DFT results

PW91 gives a sheet of ZrTi3Te4P2 (+4.5% biaxial strain in its plane) a calculated band gap E$_g$ of 0.00 eV.
PW91 gives Al$_2$InPAs$_2$ in I$\bar{4}$m2 (under 1 GPa pressure) a volume of 24.0 A^3/atom.